Computed values

Calculations on tetragonal TaCuAl (P4/nmm, No. 129) with PET-OMat-S (machine-learned potential) (remark: without LO-TO splitting) yield a highest-frequency Γ mode without LO–TO splitting of 277 cm^-1.